According to LAK with a full core hole on r²SCAN geometries, an O atom (neighbours Zn at 1.97 Å (which has 4 O), Ga at 1.99 Å (5 O), In at 2.13 Å (5 O), Zn at 2.16 Å (5 O)) in amorphous-phase InGaZnO$_4$ (defect-free, quenched sample 2, 1 eV broadening, energy scale calibrated to ZnO's measured peak) (remark: not checked against measurements; a learned potential made the glass) has a X-ray absorption cross-section σ at O K-edge peak 1 of 4 of 0.77 Mb, an O K-edge XANES peak height (absolute cross section, 2nd of 4 peaks) of 1.20 Mb, a σ$_{peak}$ (O K-edge XAS, peak 3 of 4) of 0.70 Mb and a σ$_{abs}$ at the 4th of 4 O K-edge maxima of 0.64 Mb.